Relaxed structures from a DFT study of these cases:
- interstitial C in HfB2 (P6/mmm)
- a neutral B vacancy in HfB2 (P6/mmm)
- C trapped at a vacancy of B in HfB2 (P6/mmm)
- a neutral Hf vacancy in HfB2 (P6/mmm)
- C trapped at a vacancy of Hf in HfB2 (P6/mmm)
- C migration by the interstitial mechanism in HfB2 (P6/mmm)

They can include metastable forms, forms that only their symmetry keeps from distorting, and reference structures, such as a clean host or a free molecule. Many lattices were held, and may come from another functional. Learned potentials proposed many of the starting structures, and made any amorphous part.

A perfect crystal (HfB2), loosely relaxed in r2SCAN+rVV10 with the lattice free:
{"group": "P6/mmm", "cell": {"a": 3.133, "c": 3.476}, "sites": [["B", "2d", "1/3", "2/3", 0.5], ["Hf", "1a", 0, 0, 0]]}

A supercell (128 B, 1 C and 64 Hf atoms), relaxed in r2SCAN:
193
Lattice="-6.2663 -10.8536 0 -12.5327 0 0 0 0 -13.9056" pbc="T T T"
Hf -3.14 -5.436 -13.9
Hf -1.56 -2.703 -13.9
Hf -18.782 -10.829 -13.85
Hf -4.718 -8.165 -13.849
B -16.814 -10.191 -12.168
B -14.012 -9.959 -12.168
B -10.989 -9.943 -12.168
B -8.003 -9.902 -12.168
C -5.484 -9.499 -12.166
B -15.496 -9.091 -12.168
B -12.51 -9.05 -12.168
B -9.488 -9.034 -12.168
B -6.684 -8.801 -12.168
B -15.661 -7.26 -12.168
B -12.538 -7.234 -12.168
B -9.443 -7.21 -12.168
B -6.392 -7.11 -12.168
B -14.104 -6.335 -12.168
B -10.985 -6.319 -12.168
B -7.888 -6.261 -12.168
B -4.725 -6.339 -12.168
B -14.101 -4.521 -12.168
B -10.97 -4.518 -12.168
B -7.849 -4.505 -12.168
B -4.701 -4.526 -12.168
B -12.532 -3.613 -12.168
B -9.384 -3.635 -12.168
B -6.263 -3.622 -12.168
B -3.132 -3.619 -12.168
B -9.345 -1.879 -12.168
B -12.508 -1.8 -12.168
B -6.247 -1.82 -12.168
B -3.129 -1.805 -12.168
B -10.841 -1.03 -12.168
B -7.79 -0.929 -12.168
B -4.695 -0.906 -12.168
B -1.572 -0.879 -12.168
Hf -18.782 -10.829 -10.485
Hf -4.718 -8.165 -10.486
Hf -9.419 -10.846 -10.424
Hf -14.08 -8.147 -10.424
Hf -10.985 -8.131 -10.417
Hf -7.919 -8.091 -10.384
Hf -12.538 -5.424 -10.425
Hf -9.417 -5.414 -10.416
Hf -6.283 -5.413 -10.423
Hf -3.14 -5.436 -10.435
Hf -10.95 -2.726 -10.423
Hf -7.816 -2.725 -10.416
Hf -4.695 -2.716 -10.425
Hf -1.56 -2.703 -10.435
Hf -9.315 -0.049 -10.384
Hf -6.248 -0.009 -10.417
B -17.228 -9.951 -8.713
B -14.087 -9.949 -8.675
B -10.968 -9.948 -8.68
B -7.835 -9.945 -8.699
B -15.665 -9.048 -8.699
B -12.532 -9.045 -8.68
B -9.412 -9.044 -8.675
B -6.271 -9.042 -8.713
B -15.669 -7.243 -8.703
B -12.538 -7.232 -8.681
B -9.416 -7.226 -8.672
B -6.27 -7.235 -8.697
B -14.104 -6.331 -8.691
B -10.977 -6.326 -8.68
B -7.84 -6.321 -8.675
B -4.705 -6.337 -8.704
B -14.102 -4.521 -8.693
B -10.971 -4.519 -8.683
B -7.834 -4.521 -8.678
B -4.697 -4.526 -8.691
B -12.536 -3.614 -8.691
B -9.399 -3.619 -8.678
B -6.262 -3.62 -8.683
B -3.131 -3.619 -8.693
B -12.528 -1.803 -8.703
B -9.393 -1.819 -8.675
B -6.256 -1.814 -8.68
B -3.129 -1.809 -8.691
B -10.963 -0.904 -8.697
B -7.817 -0.914 -8.672
B -4.695 -0.908 -8.681
B -1.564 -0.897 -8.703
Hf -6.265 -10.851 -6.96
Hf -14.104 -8.139 -6.954
Hf -7.834 -8.14 -6.955
Hf -4.701 -8.143 -6.96
Hf -12.539 -5.423 -6.951
Hf -6.264 -5.431 -6.953
Hf -3.135 -5.429 -6.957
Hf -10.97 -2.709 -6.953
Hf -4.695 -2.717 -6.951
Hf -1.566 -2.711 -6.957
Hf -9.4 0.001 -6.955
Hf -3.129 -0.001 -6.954
Hf -10.972 -8.138 -6.946
Hf -9.404 -5.424 -6.946
Hf -7.829 -2.716 -6.946
Hf -6.262 -0.002 -6.946
B -17.233 -9.949 -5.215
B -14.099 -9.949 -5.215
B -10.964 -9.949 -5.215
B -7.832 -9.949 -5.215
B -15.668 -9.045 -5.215
B -12.536 -9.044 -5.215
B -9.401 -9.044 -5.215
B -6.267 -9.045 -5.215
B -15.669 -7.236 -5.215
B -12.535 -7.234 -5.215
B -9.4 -7.236 -5.215
B -6.267 -7.238 -5.215
B -14.103 -6.331 -5.215
B -10.97 -6.329 -5.215
B -7.834 -6.332 -5.215
B -4.7 -6.334 -5.215
B -14.102 -4.52 -5.215
B -10.969 -4.52 -5.215
B -7.832 -4.523 -5.215
B -4.698 -4.525 -5.215
B -12.536 -3.615 -5.215
B -9.402 -3.616 -5.215
B -6.264 -3.62 -5.215
B -3.131 -3.619 -5.215
B -12.533 -1.806 -5.215
B -9.399 -1.808 -5.215
B -6.263 -1.811 -5.215
B -3.13 -1.809 -5.215
B -10.967 -0.902 -5.215
B -7.833 -0.904 -5.215
B -4.698 -0.906 -5.215
B -1.565 -0.903 -5.215
Hf -6.265 -10.851 -3.47
Hf -14.104 -8.139 -3.476
Hf -10.972 -8.138 -3.484
Hf -7.834 -8.14 -3.475
Hf -4.702 -8.143 -3.47
Hf -12.539 -5.423 -3.479
Hf -9.404 -5.424 -3.484
Hf -6.264 -5.431 -3.477
Hf -3.135 -5.429 -3.473
Hf -10.97 -2.709 -3.477
Hf -7.829 -2.716 -3.484
Hf -4.695 -2.717 -3.479
Hf -1.566 -2.711 -3.473
Hf -9.4 0.001 -3.475
Hf -6.262 -0.002 -3.484
Hf -3.129 -0.001 -3.476
B -14.087 -9.949 -1.754
B -10.968 -9.948 -1.75
B -12.532 -9.045 -1.75
B -9.412 -9.044 -1.754
B -9.416 -7.226 -1.758
B -7.84 -6.321 -1.754
B -7.834 -4.521 -1.752
B -9.399 -3.619 -1.752
B -9.393 -1.819 -1.754
B -7.817 -0.914 -1.758
B -17.228 -9.951 -1.717
B -7.835 -9.945 -1.731
B -15.665 -9.048 -1.731
B -6.271 -9.042 -1.717
B -15.669 -7.243 -1.726
B -12.538 -7.232 -1.749
B -6.27 -7.235 -1.732
B -14.104 -6.331 -1.739
B -10.977 -6.326 -1.75
B -4.705 -6.337 -1.726
B -14.102 -4.521 -1.737
B -10.971 -4.519 -1.747
B -4.697 -4.526 -1.739
B -12.536 -3.614 -1.739
B -6.262 -3.62 -1.747
B -3.131 -3.619 -1.737
B -12.528 -1.803 -1.726
B -6.256 -1.814 -1.75
B -3.129 -1.809 -1.739
B -10.963 -0.905 -1.733
B -4.695 -0.908 -1.749
B -1.564 -0.897 -1.727
Hf -9.419 -10.846 -0.005
Hf -14.081 -8.147 -0.005
Hf -10.985 -8.131 -0.013
Hf -7.919 -8.091 -0.046
Hf -12.538 -5.423 -0.004
Hf -9.417 -5.414 -0.014
Hf -6.283 -5.413 -0.007
Hf -10.95 -2.726 -0.007
Hf -7.816 -2.725 -0.014
Hf -4.695 -2.716 -0.004
Hf -9.314 -0.049 -0.046
Hf -6.248 -0.009 -0.013

A supercell (127 B and 64 Hf atoms), relaxed in r2SCAN:
191
Lattice="-6.2663 -10.8536 0 -12.5327 0 0 0 0 -13.9056" pbc="T T T"
Hf -9.399 -5.426 -13.904
B -17.24 -9.953 -12.183
B -10.958 -9.953 -12.182
B -14.099 -9.949 -12.17
B -7.833 -9.944 -12.177
B -15.669 -9.046 -12.171
B -12.531 -9.046 -12.17
B -9.395 -9.047 -12.178
B -6.271 -9.047 -12.178
B -15.666 -7.235 -12.17
B -12.532 -7.235 -12.17
B -9.4 -7.236 -12.167
B -6.266 -7.236 -12.167
B -14.1 -6.328 -12.17
B -10.967 -6.331 -12.169
B -7.834 -6.331 -12.17
B -4.701 -6.331 -12.169
B -14.099 -4.512 -12.182
B -10.967 -4.522 -12.167
B -7.833 -4.522 -12.163
B -4.699 -4.522 -12.168
B -12.533 -3.612 -12.178
B -9.4 -3.618 -12.17
B -6.267 -3.618 -12.169
B -3.135 -3.613 -12.179
B -12.528 -1.81 -12.177
B -9.4 -1.808 -12.167
B -6.267 -1.808 -12.168
B -3.137 -1.811 -12.179
B -10.971 -0.907 -12.178
B -7.834 -0.904 -12.169
B -4.697 -0.907 -12.179
B -1.567 -0.904 -12.218
Hf -12.532 -10.852 -10.431
Hf -14.1 -8.14 -10.434
Hf -10.966 -8.142 -10.431
Hf -7.833 -8.142 -10.427
Hf -4.7 -8.141 -10.431
Hf -12.535 -5.425 -10.431
Hf -9.4 -5.427 -10.429
Hf -6.266 -5.427 -10.431
Hf -3.132 -5.426 -10.431
Hf -10.968 -2.712 -10.427
Hf -7.834 -2.712 -10.431
Hf -4.699 -2.712 -10.428
Hf -1.567 -2.711 -10.436
Hf -9.401 0.001 -10.431
Hf -3.131 -0.001 -10.436
Hf -0.002 -0.001 -10.437
B -17.234 -9.95 -8.691
B -14.099 -9.949 -8.691
B -10.964 -9.949 -8.691
B -7.833 -9.95 -8.691
B -15.667 -9.045 -8.691
B -12.533 -9.044 -8.691
B -9.4 -9.046 -8.691
B -6.267 -9.047 -8.691
B -15.666 -7.235 -8.691
B -12.533 -7.235 -8.691
B -9.4 -7.236 -8.691
B -6.266 -7.236 -8.691
B -14.1 -6.331 -8.691
B -10.967 -6.331 -8.691
B -7.834 -6.331 -8.691
B -4.7 -6.332 -8.691
B -14.099 -4.52 -8.691
B -10.967 -4.522 -8.691
B -7.833 -4.522 -8.691
B -4.699 -4.522 -8.691
B -12.535 -3.616 -8.691
B -9.4 -3.618 -8.691
B -6.267 -3.618 -8.691
B -3.133 -3.617 -8.691
B -12.534 -1.808 -8.691
B -9.4 -1.807 -8.691
B -6.267 -1.807 -8.691
B -3.132 -1.808 -8.691
B -10.969 -0.903 -8.691
B -7.834 -0.904 -8.691
B -4.699 -0.904 -8.691
B -1.568 -0.904 -8.691
Hf -12.532 -10.852 -6.951
Hf -10.966 -8.142 -6.951
Hf -7.833 -8.142 -6.955
Hf -4.7 -8.141 -6.951
Hf -12.535 -5.425 -6.951
Hf -9.4 -5.427 -6.953
Hf -6.266 -5.427 -6.952
Hf -3.132 -5.426 -6.951
Hf -10.968 -2.712 -6.955
Hf -7.834 -2.712 -6.952
Hf -4.699 -2.712 -6.955
Hf -9.401 0.001 -6.951
Hf -14.1 -8.14 -6.948
Hf -1.567 -2.711 -6.946
Hf -3.131 -0.001 -6.946
Hf -0.002 -0.001 -6.945
B -17.24 -9.953 -5.199
B -10.958 -9.953 -5.2
B -14.099 -9.949 -5.213
B -7.833 -9.944 -5.205
B -15.669 -9.046 -5.211
B -12.531 -9.046 -5.212
B -9.395 -9.047 -5.204
B -6.271 -9.047 -5.204
B -15.666 -7.235 -5.213
B -12.532 -7.235 -5.213
B -9.4 -7.236 -5.215
B -6.266 -7.236 -5.215
B -14.1 -6.329 -5.212
B -10.967 -6.331 -5.214
B -7.834 -6.331 -5.212
B -4.701 -6.331 -5.213
B -14.099 -4.512 -5.2
B -10.967 -4.522 -5.215
B -7.833 -4.522 -5.219
B -4.699 -4.522 -5.215
B -12.533 -3.613 -5.204
B -9.4 -3.618 -5.212
B -6.267 -3.618 -5.213
B -3.135 -3.613 -5.204
B -12.528 -1.811 -5.205
B -9.4 -1.808 -5.215
B -6.267 -1.808 -5.215
B -3.137 -1.811 -5.203
B -10.971 -0.907 -5.204
B -7.834 -0.904 -5.213
B -4.697 -0.907 -5.204
B -1.567 -0.904 -5.164
Hf -14.099 -8.139 -3.476
Hf -10.963 -8.141 -3.472
Hf -7.833 -8.135 -3.467
Hf -4.704 -8.142 -3.471
Hf -12.533 -5.423 -3.472
Hf -9.399 -5.426 -3.478
Hf -6.267 -5.426 -3.477
Hf -3.134 -5.423 -3.471
Hf -10.962 -2.715 -3.467
Hf -7.833 -2.714 -3.477
Hf -4.704 -2.716 -3.468
Hf -9.403 -0.002 -3.471
Hf -6.263 -0.002 -3.471
Hf -1.567 -2.703 -3.446
Hf -3.124 -0.005 -3.445
Hf -0.01 -0.005 -3.445
B -17.233 -9.949 -1.738
B -14.099 -9.949 -1.738
B -10.966 -9.948 -1.738
B -7.833 -9.877 -1.738
B -15.667 -9.045 -1.738
B -12.533 -9.045 -1.738
B -9.394 -9.028 -1.738
B -6.275 -9.029 -1.738
B -15.666 -7.235 -1.738
B -12.531 -7.234 -1.738
B -9.409 -7.222 -1.738
B -6.257 -7.223 -1.738
B -14.1 -6.33 -1.738
B -10.963 -6.329 -1.738
B -7.834 -6.327 -1.738
B -4.705 -6.329 -1.738
B -14.098 -4.522 -1.739
B -10.96 -4.536 -1.738
B -7.833 -4.522 -1.738
B -4.706 -4.536 -1.738
B -12.517 -3.62 -1.739
B -9.396 -3.62 -1.738
B -6.271 -3.62 -1.738
B -3.151 -3.619 -1.739
B -12.471 -1.844 -1.738
B -9.384 -1.807 -1.738
B -6.282 -1.806 -1.738
B -3.196 -1.845 -1.739
B -10.957 -0.918 -1.738
B -7.834 -0.909 -1.738
B -4.71 -0.918 -1.738
Hf -14.099 -8.139 -0.001
Hf -10.963 -8.141 -0.005
Hf -7.833 -8.135 -0.009
Hf -4.703 -8.142 -0.005
Hf -12.533 -5.423 -0.005
Hf -6.267 -5.426 0
Hf -3.134 -5.423 -0.006
Hf -10.963 -2.715 -0.009
Hf -7.833 -2.714 0
Hf -4.704 -2.716 -0.009
Hf -1.566 -2.703 -0.032
Hf -9.403 -0.002 -0.005
Hf -6.263 -0.002 -0.006
Hf -3.124 -0.004 -0.033
Hf -0.01 -0.005 -0.032

A supercell (127 B, 1 C and 64 Hf atoms), relaxed in r2SCAN:
192
Lattice="-6.2663 -10.8536 0 -12.5327 0 0 0 0 -13.9056" pbc="T T T"
Hf -1.567 -2.711 -13.898
Hf -3.132 -0.001 -13.898
Hf -0.002 -0.001 -13.898
B -17.231 -9.948 -12.165
B -14.099 -9.949 -12.167
B -10.967 -9.948 -12.165
B -7.833 -9.95 -12.16
B -15.667 -9.045 -12.168
B -12.534 -9.045 -12.167
B -9.401 -9.046 -12.166
B -6.267 -9.046 -12.166
B -15.666 -7.235 -12.167
B -12.533 -7.235 -12.168
B -9.399 -7.236 -12.168
B -6.266 -7.236 -12.168
B -14.101 -6.332 -12.167
B -10.967 -6.331 -12.168
B -7.834 -6.332 -12.169
B -4.701 -6.332 -12.168
B -14.099 -4.523 -12.165
B -10.966 -4.521 -12.168
B -7.833 -4.522 -12.17
B -4.699 -4.522 -12.169
B -12.535 -3.618 -12.166
B -9.401 -3.618 -12.169
B -6.267 -3.618 -12.168
B -3.133 -3.618 -12.165
B -12.533 -1.808 -12.16
B -9.4 -1.808 -12.168
B -6.266 -1.809 -12.169
B -3.132 -1.808 -12.161
B -10.968 -0.904 -12.166
B -7.834 -0.905 -12.168
B -4.7 -0.904 -12.165
B -1.568 -0.905 -12.161
Hf -14.1 -8.14 -10.429
Hf -10.966 -8.14 -10.429
Hf -7.833 -8.139 -10.429
Hf -4.7 -8.14 -10.429
Hf -12.533 -5.427 -10.429
Hf -9.4 -5.427 -10.43
Hf -6.267 -5.427 -10.43
Hf -3.134 -5.427 -10.429
Hf -10.966 -2.713 -10.429
Hf -7.833 -2.713 -10.43
Hf -4.701 -2.714 -10.429
Hf -1.567 -2.714 -10.428
Hf -9.4 0 -10.429
Hf -6.267 0 -10.429
Hf -3.134 0 -10.428
Hf 0 0 -10.428
B -17.232 -9.948 -8.691
B -14.099 -9.949 -8.691
B -10.966 -9.949 -8.691
B -7.833 -9.948 -8.691
B -15.667 -9.045 -8.691
B -12.534 -9.045 -8.691
B -9.4 -9.045 -8.691
B -6.267 -9.045 -8.691
B -15.666 -7.235 -8.691
B -12.532 -7.235 -8.691
B -9.399 -7.235 -8.691
B -6.266 -7.235 -8.691
B -14.1 -6.332 -8.691
B -10.967 -6.332 -8.691
B -7.834 -6.332 -8.691
B -4.701 -6.332 -8.691
B -14.099 -4.522 -8.691
B -10.966 -4.522 -8.691
B -7.833 -4.522 -8.691
B -4.7 -4.522 -8.691
B -12.533 -3.618 -8.691
B -9.4 -3.618 -8.691
B -6.268 -3.618 -8.691
B -3.134 -3.618 -8.691
B -12.532 -1.809 -8.691
B -9.399 -1.809 -8.691
B -6.267 -1.809 -8.691
B -3.134 -1.809 -8.691
B -10.967 -0.905 -8.691
B -7.834 -0.905 -8.691
B -4.701 -0.905 -8.691
B -1.567 -0.905 -8.691
Hf -14.1 -8.14 -6.952
Hf -10.966 -8.14 -6.952
Hf -7.833 -8.139 -6.953
Hf -4.7 -8.14 -6.952
Hf -12.533 -5.427 -6.952
Hf -9.4 -5.427 -6.952
Hf -6.267 -5.427 -6.951
Hf -3.134 -5.427 -6.952
Hf -10.966 -2.713 -6.953
Hf -7.833 -2.713 -6.951
Hf -4.701 -2.714 -6.952
Hf -1.567 -2.714 -6.953
Hf -9.4 0 -6.952
Hf -6.267 0 -6.952
Hf -3.134 0 -6.953
Hf 0 0 -6.953
B -17.231 -9.948 -5.217
B -14.099 -9.949 -5.214
B -10.967 -9.948 -5.216
B -7.833 -9.95 -5.221
B -15.667 -9.045 -5.213
B -12.534 -9.045 -5.214
B -9.401 -9.046 -5.215
B -6.267 -9.046 -5.215
B -15.666 -7.235 -5.214
B -12.533 -7.235 -5.214
B -9.399 -7.236 -5.213
B -6.266 -7.236 -5.213
B -14.101 -6.332 -5.214
B -10.967 -6.331 -5.213
B -7.834 -6.332 -5.213
B -4.701 -6.332 -5.213
B -14.099 -4.523 -5.216
B -10.966 -4.521 -5.213
B -7.833 -4.522 -5.211
B -4.699 -4.522 -5.212
B -12.535 -3.618 -5.215
B -9.401 -3.618 -5.213
B -6.267 -3.618 -5.213
B -3.133 -3.618 -5.216
B -12.533 -1.808 -5.221
B -9.4 -1.808 -5.213
B -6.266 -1.809 -5.212
B -3.132 -1.808 -5.22
B -10.968 -0.904 -5.215
B -7.834 -0.905 -5.213
B -4.7 -0.904 -5.216
B -1.568 -0.905 -5.221
Hf -14.1 -8.14 -3.475
Hf -10.966 -8.142 -3.477
Hf -7.833 -8.148 -3.477
Hf -4.701 -8.143 -3.476
Hf -12.535 -5.425 -3.477
Hf -9.401 -5.427 -3.474
Hf -6.266 -5.427 -3.474
Hf -3.132 -5.425 -3.476
Hf -10.973 -2.709 -3.477
Hf -7.833 -2.712 -3.474
Hf -4.693 -2.709 -3.476
Hf -1.567 -2.711 -3.483
Hf -9.402 0 -3.476
Hf -6.264 0.001 -3.476
Hf -3.132 -0.001 -3.483
Hf -0.002 -0.001 -3.483
B -7.833 -9.987 -1.738
B -17.233 -9.949 -1.738
B -14.099 -9.949 -1.738
B -10.965 -9.949 -1.738
B -9.4 -9.062 -1.738
B -6.268 -9.062 -1.738
B -15.667 -9.045 -1.738
B -12.533 -9.045 -1.738
B -15.666 -7.235 -1.738
B -12.532 -7.235 -1.738
B -9.395 -7.243 -1.738
B -6.27 -7.242 -1.738
B -14.1 -6.331 -1.738
B -10.969 -6.333 -1.738
B -7.834 -6.335 -1.738
B -4.699 -6.332 -1.738
B -14.099 -4.521 -1.738
B -10.97 -4.515 -1.738
B -7.833 -4.522 -1.738
B -4.695 -4.515 -1.738
B -12.548 -3.609 -1.738
B -9.403 -3.616 -1.738
B -6.264 -3.617 -1.738
B -3.12 -3.609 -1.738
B -12.566 -1.79 -1.738
B -9.408 -1.809 -1.738
B -6.258 -1.809 -1.738
B -3.099 -1.789 -1.738
B -10.982 -0.897 -1.738
B -7.834 -0.903 -1.738
B -4.686 -0.897 -1.738
C -1.569 -0.906 -1.738
Hf -14.1 -8.14 0
Hf -10.966 -8.142 0.001
Hf -7.833 -8.148 0.001
Hf -4.701 -8.143 0.001
Hf -12.535 -5.425 0.001
Hf -9.401 -5.427 -0.001
Hf -6.266 -5.427 -0.002
Hf -3.132 -5.425 0.001
Hf -10.973 -2.709 0.001
Hf -7.833 -2.712 -0.002
Hf -4.694 -2.709 0.001
Hf -9.402 0 0.001
Hf -6.264 0.001 0.001

A supercell (128 B and 63 Hf atoms), relaxed in r2SCAN:
191
Lattice="-6.2663 -10.8536 0 -12.5327 0 0 0 0 -13.9056" pbc="T T T"
B -17.255 -9.961 -12.187
B -14.108 -9.95 -12.169
B -7.811 -9.961 -12.19
B -10.959 -9.95 -12.169
B -15.678 -9.051 -12.163
B -9.389 -9.05 -12.162
B -6.267 -9.07 -12.19
B -12.533 -9.045 -12.17
B -15.672 -7.241 -12.169
B -12.533 -7.235 -12.17
B -9.395 -7.241 -12.169
B -6.267 -7.248 -12.162
B -14.101 -6.33 -12.17
B -10.966 -6.33 -12.168
B -7.831 -6.338 -12.169
B -4.703 -6.338 -12.169
B -14.097 -4.514 -12.169
B -10.969 -4.514 -12.169
B -7.834 -4.522 -12.168
B -4.699 -4.522 -12.17
B -12.533 -3.604 -12.162
B -9.406 -3.611 -12.169
B -6.267 -3.618 -12.17
B -3.128 -3.611 -12.169
B -12.533 -1.782 -12.19
B -9.411 -1.802 -12.162
B -6.267 -1.807 -12.17
B -3.122 -1.802 -12.163
B -10.989 -0.891 -12.19
B -7.842 -0.903 -12.169
B -4.692 -0.902 -12.169
B -1.545 -0.891 -12.187
Hf -15.672 -10.852 -10.432
Hf -14.099 -8.139 -10.429
Hf -10.967 -8.14 -10.428
Hf -7.831 -8.144 -10.432
Hf -4.703 -8.145 -10.432
Hf -12.534 -5.427 -10.428
Hf -9.4 -5.426 -10.433
Hf -6.266 -5.426 -10.428
Hf -3.134 -5.426 -10.434
Hf -10.969 -2.708 -10.432
Hf -7.833 -2.712 -10.428
Hf -4.701 -2.713 -10.429
Hf -1.565 -2.708 -10.432
Hf -6.267 0.001 -10.434
Hf -3.128 0 -10.432
Hf -0.001 0.001 -10.423
B -17.233 -9.948 -8.693
B -14.1 -9.948 -8.692
B -10.966 -9.949 -8.693
B -7.833 -9.948 -8.693
B -15.666 -9.044 -8.692
B -12.534 -9.045 -8.691
B -9.401 -9.044 -8.691
B -6.267 -9.044 -8.693
B -15.666 -7.235 -8.692
B -12.533 -7.235 -8.693
B -9.4 -7.235 -8.693
B -6.267 -7.235 -8.691
B -14.101 -6.33 -8.691
B -10.966 -6.33 -8.691
B -7.834 -6.331 -8.693
B -4.7 -6.331 -8.693
B -14.1 -4.521 -8.693
B -10.966 -4.521 -8.693
B -7.835 -4.522 -8.691
B -4.699 -4.522 -8.691
B -12.533 -3.618 -8.691
B -9.401 -3.618 -8.693
B -6.268 -3.618 -8.693
B -3.134 -3.618 -8.692
B -12.533 -1.808 -8.693
B -9.4 -1.809 -8.691
B -6.267 -1.807 -8.691
B -3.134 -1.808 -8.692
B -10.967 -0.904 -8.693
B -7.834 -0.904 -8.693
B -4.701 -0.904 -8.692
B -1.567 -0.904 -8.693
Hf -14.1 -8.14 -6.953
Hf -10.968 -8.139 -6.953
Hf -7.833 -8.14 -6.953
Hf -4.7 -8.139 -6.953
Hf -12.533 -5.427 -6.953
Hf -9.4 -5.426 -6.953
Hf -6.267 -5.425 -6.953
Hf -3.134 -5.426 -6.953
Hf -10.967 -2.712 -6.953
Hf -7.833 -2.713 -6.953
Hf -4.7 -2.713 -6.953
Hf -1.568 -2.714 -6.953
Hf -9.399 0 -6.953
Hf -6.267 0.001 -6.953
Hf -3.135 0.001 -6.953
Hf -0.001 0.001 -6.953
B -17.233 -9.948 -5.212
B -14.1 -9.948 -5.213
B -10.966 -9.949 -5.213
B -7.833 -9.948 -5.212
B -15.666 -9.044 -5.213
B -12.534 -9.045 -5.214
B -9.401 -9.044 -5.215
B -6.267 -9.044 -5.212
B -15.666 -7.235 -5.213
B -12.533 -7.235 -5.213
B -9.4 -7.235 -5.213
B -6.267 -7.235 -5.215
B -14.101 -6.33 -5.214
B -10.966 -6.33 -5.215
B -7.834 -6.331 -5.213
B -4.7 -6.331 -5.213
B -14.1 -4.521 -5.213
B -10.966 -4.521 -5.213
B -7.834 -4.522 -5.215
B -4.699 -4.522 -5.214
B -12.533 -3.618 -5.215
B -9.401 -3.618 -5.213
B -6.268 -3.618 -5.213
B -3.134 -3.618 -5.213
B -12.533 -1.808 -5.212
B -9.4 -1.809 -5.215
B -6.267 -1.807 -5.214
B -3.134 -1.808 -5.213
B -10.967 -0.904 -5.212
B -7.834 -0.904 -5.213
B -4.701 -0.904 -5.213
B -1.567 -0.904 -5.212
Hf -15.672 -10.852 -3.474
Hf -14.099 -8.139 -3.477
Hf -10.967 -8.14 -3.478
Hf -7.831 -8.144 -3.474
Hf -4.703 -8.145 -3.474
Hf -12.534 -5.427 -3.478
Hf -9.4 -5.426 -3.472
Hf -6.266 -5.426 -3.478
Hf -3.134 -5.426 -3.471
Hf -10.969 -2.708 -3.474
Hf -7.833 -2.712 -3.478
Hf -4.701 -2.713 -3.477
Hf -1.565 -2.708 -3.474
Hf -6.267 0.001 -3.471
Hf -3.128 0 -3.474
Hf -0.001 0.001 -3.482
B -17.255 -9.962 -1.719
B -14.108 -9.95 -1.737
B -7.811 -9.961 -1.716
B -10.959 -9.95 -1.736
B -15.678 -9.051 -1.743
B -9.389 -9.05 -1.744
B -6.267 -9.07 -1.716
B -12.534 -9.045 -1.736
B -15.672 -7.241 -1.737
B -12.533 -7.235 -1.735
B -9.395 -7.241 -1.737
B -6.267 -7.248 -1.744
B -14.101 -6.33 -1.736
B -10.966 -6.33 -1.737
B -7.831 -6.338 -1.737
B -4.703 -6.338 -1.736
B -14.097 -4.514 -1.736
B -10.969 -4.514 -1.737
B -7.834 -4.522 -1.737
B -4.699 -4.522 -1.736
B -12.533 -3.604 -1.744
B -9.406 -3.611 -1.737
B -6.267 -3.618 -1.735
B -3.128 -3.611 -1.737
B -12.533 -1.782 -1.716
B -9.411 -1.802 -1.744
B -6.267 -1.807 -1.736
B -3.122 -1.802 -1.743
B -10.99 -0.891 -1.716
B -7.842 -0.903 -1.736
B -4.692 -0.902 -1.737
B -1.545 -0.891 -1.719
Hf -9.363 -10.852 0
Hf -7.815 -8.171 0
Hf -4.72 -8.171 0
Hf -14.107 -8.143 0
Hf -10.959 -8.143 0
Hf -12.533 -5.418 0
Hf -9.4 -5.426 0
Hf -6.268 -5.434 0
Hf -3.134 -5.426 0
Hf -10.985 -2.681 0
Hf -7.841 -2.709 0
Hf -4.694 -2.709 0
Hf -1.548 -2.681 0
Hf -9.438 -0.001 0
Hf -6.267 0.001 0
